Computed values

[GGA-PBEsol] single Ru adatom on the Rh(110) surface (remark: functionals disagree on its spin): shortest adatom–Rh bond length at the global-minimum site = 2.47 Å, adatom z coordinate at its ground-state site, with the clean surface's topmost atom at z = 0 = 1.19 Å, Bader charge at the most stable site = 0.10 e, magnitude of the adatom's Hirshfeld magnetic moment (spin only) at the lowest-energy site = 0.84 μB